Simulation summary

- regular C-C bond with added 2 H near the interface of SiO2 on the polar faces of 4H-SiC (model 4), Si-face (0001) 4H-SiC under study at interface 1 with SiO<sub>2</sub>, defect depth 1.1 Å in the 4H-SiC: HISS (remark: one site in one model; a metastable level in HSE06; the passivant doesn't stay bonded at the defect; the defect moves or rebonds away from this site; the same calculation in HSE06 missed its lab check) transition level above valence band of 4H-SiC (+4/+3) 0.40 eV